compound & space group & system & method & remark & substitution energy [eV] \\
\hline
Be$_3$ZnTe$_4$ & P$\bar{4}$3m & Ga-for-Be substitution, 1 in 12 & PBEsol & - & 1.3 \\
pentamolybdenum trisilicide (Mo$_5$Si$_3$) & C2/c & Cu-for-Si substitution (next to 8 Mo and 2 Si), 1 in 12 & r²SCAN & - & 1.1 \\
In$_3$GaPAs$_3$ & P3m1 & Si-for-As substitution (next to 3 Ga and 1 In), 1 in 12 & r2SCAN+D3(BJ)+SOC & doubtful: it includes the strain energy of another functional's geometry & 1.5 \\
Sc4In3N7 & Imm2 & Sn substituting for In (site 3 of 3), 1 in 6 & PBEsol & - & 0.5 \\